NaCuCl2 (R-3m) was studied in r²SCAN+rVV10, where its D_calc equals 2.62 g/cm³, its decomposition energy ΔE_d (compound minus competing phases) equals 97 meV per atom and its atomization energy per atom equals 3.27 eV atom⁻¹.